First-principles data

- hydroxylated α-cristobalite SiO2(101) with 4.9 single silanols per nm², reaction O-Hf(C5H5)(NMe2)2* + OH → O-Hf(C5H5)(NMe2)(OH)* + NMe2 (ligand's substitution by a radical; following O-H* + HfCp(NMe2)3 → O-Hf(C5H5)(NMe2)2* + HNMe2; the grafted Hf is bonded to one O of the surface), surface supercell of 1.63 nm²: ωB97M-V//r²SCAN+rVV10 (remark: not checked against measurements) reaction energy (from the separated reactants to the separated products) -1.64 eV